binary-encounter-Bethe (BEB) theory on G0W0 levels//ωB97X-D3(BJ) gives gaseous MeCp (name: methylcyclopentadienyl radical) (remark: not checked against measurements) an electron energy E_max at peak ionization cross section of 71 eV.